Calculations on K$_{2}$PbCuF$_{8}$ in P$\bar{1}$, #2 with r2SCAN yield an electron DOS mass m$_{de}$ of 1.3 m_0, a CB effective density of states at room temperature of 3.6e+19 cm^-3, a CB1–CB2 separation within the CBM spin channel of 0.81 eV, an energy offset to the CBM of the other spin channel of 0.43 eV, a valence-band hole effective mass of 38 m_0 and a hole DOS mass m$_{dh}$ of 13 m_0.
With r2SCAN, we obtain for Zr2Mo in C2/m a N_4d(E$_{F}$) of Zr in states/(eV·Zr atom) of 0.87 and a N_4d(E$_{F}$) of Mo in states/(eV·Mo atom) of 1.06.
Calculations on Pt4Cu4Au5 in I4/m with r2SCAN yield an absorption cross section per unit volume of a small sphere in water from 400 to 700 nm of 18 μm²/μm³ and an absorption cross section per unit volume of a small sphere in water from 700 to 1350 nm of 3.8 μm²/μm³.
Calculations on BaSr$_{2}$Al$_{6}$ in P6/mmm, #191 with r2SCAN yield a volume per atom of 29.5 Å³/atom.